DFT results

MoWN$_2$ (space group #156), +1.5% (0001) biaxial strain; LDA (remark: doubtful); E$_{strained}$ − E$_{unstrained}$ 9.210 meV/atom
Sn$_6$SSe$_3$Te$_2$ (space group #12), +2.4% (001) biaxial strain; r²SCAN; E$_{strained}$ − E$_{unstrained}$ 7.843 meV/atom; mean in-plane stress σ$_∥$ (positive = tensile) 1.737 GPa
HgCd$_3$S$_4$ (space group #156), uniaxially strained by +1% along [11$\bar{2}$0]; Stillinger-Weber (force field); E$_{strained}$ − E$_{unstrained}$ 0.746 meV/atom; uniaxial stress (tension positive) 0.942 GPa
rock-salt ZnO (space group Fm-3m), -3% biaxial strain in the (110) plane; SevenNet-l3i5 (machine-learned potential); E$_{strained}$ − E$_{unstrained}$ 15.68 meV/atom; mean in-plane stress σ$_∥$ (positive = tensile) -8.285 GPa
GeSi$_3$ (space group #115), +3.6% (100) biaxial strain; Tersoff (force field); E$_{strained}$ − E$_{unstrained}$ 30.20 meV/atom; mean in-plane stress σ$_∥$ (positive = tensile) 6.178 GPa
In$_5$Ba$_6$N (space group #167), under biaxial strain of -3.6% in the (11$\bar{2}$0) plane, other dimensions fixed; PBE; E$_{strained}$ − E$_{unstrained}$ 20.32 meV/atom; mean in-plane stress σ$_∥$ (positive = tensile) -2.538 GPa
Sn$_2$ZnNi (space group #164), -2% (0001) biaxial strain; PBE (remark: doubtful); E$_{strained}$ − E$_{unstrained}$ 7.941 meV/atom
cesium silver antimony iodide (space group #123), uniaxially strained by -2.25% along [110]; PBE+D3; E$_{strained}$ − E$_{unstrained}$ 1.763 meV/atom; uniaxial stress (tension positive) -0.568 GPa